Simulation summary

* wurtzite Al0.75Sc0.25N with La on 16.7% of the cation sites, (0001) film at +2% biaxial strain, one quasi-random Al28Sc12La8N48 cell, single domain: r2SCAN+rVV10 clamped-ion piezoelectric constant e33 -0.53 C/m², ion-relaxation contribution to e33 3.05 C/m², C33 (clamped-ion) 317 GPa
* polar orthorhombic HfO2 with Ti substituting for 6.25% of the cations, (001) film at -1% biaxial strain, one quasi-random Hf30Ti2O64 cell, single domain, axis 1 the long one and 3 along the polarization as counted from fluorite: r2SCAN+rVV10 clamped-ion piezoelectric constant e33 0.66 C/m², ion-relaxation contribution to e33 -1.80 C/m², C33 (clamped-ion) 463 GPa
* O-deficient orthorhombic Pca2_1 HfO2 with uncompensated vacancies on 1.56% of the O sites, (111) film at +2% biaxial strain, Hf32O63 cell, single domain, axis 1 the long one and 3 along the polarization as counted from fluorite: r2SCAN+rVV10 clamped-ion piezoelectric constant e33 0.61 C/m², ion-relaxation contribution to e33 -2.12 C/m², C33 (clamped-ion) 430 GPa
* w-AlN:Er with Er at 33.3% of cation sites, stress-free, one quasi-random Al32Er16N48 cell, single domain: r2SCAN+rVV10 clamped-ion piezoelectric constant e33 -0.51 C/m², ion-relaxation contribution to e33 2.60 C/m², C33 (clamped-ion) 364 GPa
* wurtzite AlN alloyed with Ca and Zr at 8.33% and 8.33% of the cation sites, respectively, (0001) film at +1% biaxial strain, one quasi-random Al40Ca4Zr4N48 cell, single domain: r2SCAN+rVV10 clamped-ion piezoelectric constant e33 -0.43 C/m², ion-relaxation contribution to e33 2.40 C/m², C33 (clamped-ion) 401 GPa
* N-substituted o-HfO2 (Pca2₁, polar) with N on 3.12% of anion sites and compensating vacancies on 1.56% of O sites, (111) film at -2% biaxial strain, Hf32O61N2 cell, single domain, axis 1 the long one and 3 along the polarization as counted from fluorite: r2SCAN+rVV10 clamped-ion piezoelectric constant e33 0.60 C/m², ion-relaxation contribution to e33 -1.99 C/m², C33 (clamped-ion) 479 GPa
* P-doped wurtzite AlN (2.08% anion substitution), stress-free, Al48PN47 cell, single domain: r2SCAN+rVV10 clamped-ion piezoelectric constant e33 -0.43 C/m², ion-relaxation contribution to e33 1.94 C/m², C33 (clamped-ion) 464 GPa
* wurtzite AlN alloyed with Zn and Ge at 4.17% and 4.17% of the cation sites, respectively, stress-free, one quasi-random Al44Zn2Ge2N48 cell, single domain: r2SCAN+rVV10 clamped-ion piezoelectric constant e33 -0.47 C/m², ion-relaxation contribution to e33 1.90 C/m², C33 (clamped-ion) 475 GPa
* La,Gd-codoped polar orthorhombic (Pca2_1) ZrO2 with La on 6.25% and Gd on 6.25% of the cation sites and compensating vacancies on 3.12% of the O sites, stress-free, one quasi-random Zr28La2Gd2O62 cell, single domain, axis 1 the long one and 3 along the polarization as counted from fluorite: r2SCAN+rVV10 (remark: the polar phase is strongly distorted; functionals disagree widely) clamped-ion piezoelectric constant e33 0.46 C/m², ion-relaxation contribution to e33 -0.33 C/m²
* wurtzite ZnO with Mg on 50% of the cation sites, with the dopants filling adjacent basal planes in turn, stress-free, Zn24Mg24O48 cell, single domain: r2SCAN+rVV10 clamped-ion piezoelectric constant e33 -0.36 C/m², ion-relaxation contribution to e33 1.93 C/m², C33 (clamped-ion) 283 GPa
* w-ZnO:Cd with Cd at 16.7% of cation sites, stress-free, one quasi-random Zn40Cd8O48 cell, single domain: r2SCAN+rVV10 clamped-ion piezoelectric constant e33 -0.67 C/m², ion-relaxation contribution to e33 2.08 C/m², C33 (clamped-ion) 291 GPa
* HfO2:Ba (Pca2₁, 3.12% cation-site substitution, 1.56% of O sites vacant for charge balance), (001) film at -2% biaxial strain, one quasi-random Hf31BaO63 cell, single domain, axis 1 the long one and 3 along the polarization as counted from fluorite: r2SCAN+rVV10 clamped-ion piezoelectric constant e33 0.61 C/m², ion-relaxation contribution to e33 -1.51 C/m², C33 (clamped-ion) 453 GPa